At the DFT-r2SCAN level, orthorhombic W2Ir5Pd (Amm2) shows a bare Drude plasma energy of 3.79 eV, a minimum Drude plasma frequency over polarization directions of 3.59 eV, a fraction of incident sunlight absorbed by an opaque specimen of 39 %, a luminous transmittance of a 10 nm thick film of 11 %, a hyperbolic window width of 0.00 eV and an absorptive part ε_2 of the interband dielectric function averaged from 800 to 2500 nm of 50.

At the DFT-r2SCAN level, tetragonal ScMgPd14 (P4/mmm) shows a bare Drude plasma energy of 4.51 eV, a minimum Drude plasma frequency over polarization directions of 3.93 eV, a lowest plasmon excitation energy of 7.85 eV, a plasmonic figure of merit −ε′/ε″ at 633 nm of 0.48, a fraction of incident sunlight absorbed by an opaque specimen of 32 % and a luminous transmittance of a 10 nm thick film of 24 %.

At the DFT-r2SCAN level, hexagonal V4C2AsS (P-6m2) shows a bare Drude plasma energy of 3.89 eV, a minimum Drude plasma frequency over polarization directions of 3.59 eV, a lowest plasmon excitation energy of 23.65 eV, a plasmonic figure of merit −ε′/ε″ at 633 nm of 0.12, a fraction of incident sunlight absorbed by an opaque specimen of 41 % and a luminous transmittance of a 10 nm thick film of 28 %.

At the r2SCAN+rVV10 level, rhombohedral Ca2NiSi (R3m) shows a bare Drude plasma energy of 3.87 eV, a minimum Drude plasma frequency over polarization directions of 2.29 eV, a lowest plasmon excitation energy of 11.82 eV, a plasmonic figure of merit −ε′/ε″ at 633 nm of 0.53, a fraction of incident sunlight absorbed by an opaque specimen of 39 % and a luminous transmittance of a 10 nm thick film of 51 %.

According to DFT-r2SCAN, tetragonal CaTiIr2Ge (I-4m2) has a bare Drude plasma energy of 3.57 eV, a lowest plasmon excitation energy of 14.85 eV, a fraction of incident sunlight absorbed by an opaque specimen of 49 %, a luminous transmittance of a 10 nm thick film of 24 %, a hyperbolic window width of 0.00 eV and an absorptive part ε_2 of the interband dielectric function averaged from 800 to 2500 nm of 23.

At the DFT-r2SCAN level, Mg2Ni3Rh (P63/mmc) shows a bare Drude plasma energy of 3.82 eV, a minimum Drude plasma frequency over polarization directions of 2.50 eV, a lowest plasmon excitation energy of 8.60 eV, a plasmonic figure of merit −ε′/ε″ at 633 nm of 0.26, a fraction of incident sunlight absorbed by an opaque specimen of 35 % and a luminous transmittance of a 10 nm thick film of 21 %.

According to r2SCAN+U, orthorhombic thallium nickelate (Pnma) has a bare Drude plasma energy of 2.18 eV, a fraction of incident sunlight absorbed by an opaque specimen of 69 %, a luminous transmittance of a 10 nm thick film of 62 % and an absorptive part ε_2 of the interband dielectric function averaged from 800 to 2500 nm of 9.0.

At the DFT-r2SCAN level, orthorhombic Sc2TiIr3 (Cmmm) shows a bare Drude plasma energy of 5.14 eV, a minimum Drude plasma frequency over polarization directions of 3.36 eV, a lowest plasmon excitation energy of 12.98 eV, a fraction of incident sunlight absorbed by an opaque specimen of 43 %, a luminous transmittance of a 10 nm thick film of 28 % and a hyperbolic window width of 0.00 eV.